First-principles data

Compound; Space group; Method; Calculated density [g/cm³]; Energy relative to the most stable decomposition products [meV/atom]; DOS at EF [per eV per atom]; measured
HfSi2; Fddd; PBEsol; 8.26; 46; 0.31; HfSi2 (orthorhombic, Cmcm): density 8.03 g/cm³ (theoretical (X-ray) density)